At the PBEsol level, germanium (Ge) (space group No. 96) shows a calculated minimum vertical band gap of 0.427 eV. According to HSE06+D3(BJ), ZrS2 (space group R-3m) (-3% biaxial strain in the (0001) plane) has a calculated minimum vertical band gap of 2.493 eV. According to LDA, SrMg2Ti2O7 (space group No. 44) (-3% uniaxial strain along [100]) has a calculated minimum vertical band gap of 3.036 eV. According to PBE0, cubic perovskite cesium calcium bromide (space group No. 221) (-0.5% uniaxial strain along [001]) has a calculated minimum vertical band gap of 6.699 eV. At the PBEsol level, NaRb2TlBr6 (space group No. 148) (on the lattice of NaRb2TlCl6) shows a calculated minimum vertical band gap of 1.619 eV. At the HSE06 level, zinc silicon phosphide (ZnSiP2) (space group No. 115) shows a calculated minimum vertical band gap of 1.494 eV. Experimentally, ZnSiP2 (I-42d) has a smallest direct gap of 3.03 eV (80 K, thermoreflection). At the r2SCAN+D4 level, CaMgSi2N4 (space group No. 82) shows a calculated minimum vertical band gap of 4.615 eV. According to DSH, tetrafluoroethylene (C2F4) (space group No. 14) (at 3 GPa) has a calculated minimum vertical band gap of 9.914 eV.